Ti<sub>2</sub>Ta<sub>2</sub>VN<sub>5</sub> (I4mm) / RPBE (remark: doubtful: it includes the strain energy of another functional's geometry) / energy of formation: -1.07 eV/atom
In<sub>3</sub>GaSe<sub>3</sub>S (P3m1), ε<sub>biax</sub> = -1.2% in the (0001) plane / r2SCAN+rVV10 / energy relative to the unstrained cell: 2.425 meV/atom / mean in-plane stress, positive in tension: -1.207 GPa
Mn<sub>3</sub>Pt<sub>3</sub>SbP<sub>2</sub> (P-6) / DFT-PBEsol / net moment: 1.22 μB/atom
KZnLaH6 (P3m1) / DFT-PBEsol / mean electron mass: 0.52 m_e